According to r2SCAN+rVV10, Fm-3m Ag(100) on Pa-3 CuS2(100) has a W_sep of 1.20 J/m^2, a shortest distance across the interface of 2.57 Å and a work function difference (Ag minus CuS2) of -0.97 eV. At the r2SCAN+rVV10 level, P-4m2 HgCdTe2(112) [zincblende (110)] with an I-42d AgInTe2(110) overlayer, fit 3 shows a W_sep of 0.68 J/m^2, a minimum film–substrate interatomic distance of 2.77 Å and an interface dipole potential step of 0.15 eV. At the r2SCAN+rVV10 level, Fm-3m CoO(100) with an I4_1/amd Mo2N(001) overlayer (remark: this method failed a lab check: work of separation) shows a W_sep of 3.30 J/m^2. At the r2SCAN+rVV10 level, R3m RbIO3(11-20) with a P-62m Pd2Ge(11-21) overlayer (remark: this method failed a lab check: work of separation) shows a W_sep of 0.46 J/m^2. At the r2SCAN+rVV10 level, I4/mmm SrO2(001) on Cmcm CsCuO(100) shows a W_sep of 0.58 J/m^2, a shortest distance across the interface of 2.76 Å and an interface dipole barrier of 1.08 eV. According to r2SCAN+rVV10, rutile-structured RuO2(100) with a Pd(111) overlayer has a W_sep of 1.90 J/m^2, an interfacial work of adhesion (bounded above by 2γ of the metal) of 1.90 J/m^2, a contact angle of 90 degrees and an interfacial spacing d of 1.57 Å. According to r2SCAN+rVV10, Aem2 Bi2TeO5(100) with a P6_3/mmc Ti(10-11) overlayer (remark: this method failed a lab check: work of separation) has a W_sep of 5.24 J/m^2. At the r2SCAN+rVV10 level, B-terminated aluminium diboride-structured NbB2(0001) with a Zn(0001) overlayer shows a W_sep of 1.71 J/m^2, an interfacial work of adhesion (bounded above by 2γ of the metal) of 1.15 J/m^2, a contact angle of 0 degrees and an interfacial spacing d of 2.27 Å. According to r2SCAN+rVV10, I-42d CuBS2(110) with a P2_1/c La2SiO5(010) overlayer has a W_sep of 0.71 J/m^2, a shortest distance across the interface of 1.42 Å and an interface dipole barrier of -0.84 eV. According to r2SCAN+rVV10, wurtzite-structured BeO(11−20) with a Cu3Au(111) overlayer (remark: this method failed a lab check: a work of adhesion's change between two substrates) has a W_sep of 0.57 J/m^2, an interfacial work of adhesion (bounded above by 2γ of the metal) of 0.57 J/m^2 and a contact angle of 130 degrees. According to r2SCAN+rVV10, CrB-structured VB(111) with an Al3Sc(111) overlayer has a W_sep of 3.63 J/m^2, an interfacial work of adhesion (bounded above by 2γ of the metal) of 3.00 J/m^2, a contact angle of 0 degrees and an interfacial spacing d of 1.73 Å. According to r2SCAN+rVV10, Fm-3m AgCl(100) on Pa-3 PtP2(100) has a W_sep of 1.26 J/m^2, a shortest distance across the interface of 2.39 Å and an interface dipole barrier of -0.54 eV. According to r2SCAN+rVV10, P-4m2 AlGaAs2(112) [zincblende (110)] with a P-42_1c Pd4S(100) overlayer (remark: this method failed a lab check: work of separation) has a W_sep of 2.43 J/m^2. At the r2SCAN+rVV10 level, paratellurite-structured TeO2(101) with a Sb(0001) overlayer (remark: this method failed its lab check) shows a W_sep of 0.23 J/m^2, an interfacial work of adhesion (bounded above by 2γ of the metal) of 0.23 J/m^2 and a contact angle of 103 degrees. At the r2SCAN+rVV10 level, P-3m1 SnSe2(0001) with an I4/mmm WSi2(110) overlayer (remark: this method failed a lab check: work of separation) shows a W_sep of 1.23 J/m^2. According to r2SCAN+rVV10, P63/mmc Mo2GaC(0001) on Fd-3m PrMg2(111) has a W_sep of 3.36 J/m^2, a shortest distance across the interface of 2.86 Å and a work function difference (Mo2GaC minus PrMg2) of 0.88 eV. At the r2SCAN+rVV10 level, V-terminated 211 MAX-structured V2AlC(0001) with a Cd(0001) overlayer shows a W_sep of 2.58 J/m^2, an interfacial work of adhesion (bounded above by 2γ of the metal) of 0.92 J/m^2, a contact angle of 0 degrees and an interfacial spacing d of 2.45 Å. At the r2SCAN+rVV10 level, I-42d AgGaTe2(110) with a P-6m2 MoP(10-11) overlayer (remark: this method failed a lab check: work of separation) shows a W_sep of 1.69 J/m^2. According to r2SCAN+rVV10, Pbcn W2C(111) with a Pnma Cr3C(001) overlayer has a W_sep of 5.50 J/m^2, a shortest distance across the interface of 1.97 Å and a work function difference (Cr3C minus W2C) of 0.08 eV. According to r2SCAN+rVV10, R-3m Bi4Te3(01-15) with an I4/mmm TaNi2(001) overlayer (remark: this method failed a lab check: work of separation) has a W_sep of 2.57 J/m^2. At the r2SCAN+rVV10 level, Ia-3 Gd2O3(110) with a Pm-3n Nb3Ge(110) overlayer (remark: this method failed a lab check: work of separation) shows a W_sep of 2.24 J/m^2. At the r2SCAN+rVV10 level, Pm-3m LaB6(111) with a P6_3/mmc NbSe2(0001) overlayer shows a W_sep of 0.86 J/m^2, a shortest distance across the interface of 2.33 Å and a work function difference (NbSe2 minus LaB6) of 1.82 eV. According to r2SCAN+rVV10, Fd-3m LuIr2(111) with a P4/mmm CoPt(101) overlayer has a W_sep of 4.19 J/m^2, a shortest distance across the interface of 2.68 Å and a work function difference (CoPt minus LuIr2) of 1.14 eV. According to r2SCAN+rVV10, Cmc2_1 SrBi2Ta2O9(100) with a Pmc2_1 AlInN2(100) [wurtzite (11-20)] overlayer has a W_sep of 3.38 J/m^2, a shortest distance across the interface of 1.79 Å and an interface dipole barrier of -0.88 eV. At the r2SCAN+rVV10 level, P-3m1 PtS2(0001) with a Pm-3m PrHg(111) overlayer (remark: this method failed a lab check: work of separation) shows a W_sep of 1.54 J/m^2. According to r2SCAN+rVV10, P4/mmm MnIr(110) with a Pnnm CuSe2(010) overlayer has a W_sep of 3.00 J/m^2, a shortest distance across the interface of 2.44 Å and a work function difference (CuSe2 minus MnIr) of 0.36 eV. At the r2SCAN+rVV10 level, I-42d AgGaSe2(101) on F-43m AlSb(110) shows a W_sep of 0.84 J/m^2, a shortest distance across the interface of 2.42 Å and an interface dipole barrier of 0.14 eV. At the r2SCAN+rVV10 level, Pnnm RuSb2(010) with a Pm-3m NiAl(110) overlayer (remark: this method failed a lab check: work of separation) shows a W_sep of 1.67 J/m^2. At the r2SCAN+rVV10 level, R-3c CaCO3(21-34) with a F-43m ZnS(110) overlayer shows a W_sep of 0.50 J/m^2, a shortest distance across the interface of 2.02 Å and an interface dipole barrier of 1.17 eV. According to r2SCAN+rVV10, F-43m InP(110) on C2/m BiSe2(100) has a W_sep of 1.16 J/m^2, a shortest distance across the interface of 2.61 Å and an interface dipole barrier of 0.50 eV. According to r2SCAN+rVV10, Fd-3m Lu2Ti2O7(100) with a Pm-3m MgPd(100) overlayer (remark: this method failed a lab check: work of separation) has a W_sep of 1.41 J/m^2. At the r2SCAN+rVV10 level, Pm-3n Nb3Ge(111) on R-3m YOF(0001) (remark: this method failed a lab check: work of separation) shows a W_sep of 0.98 J/m^2.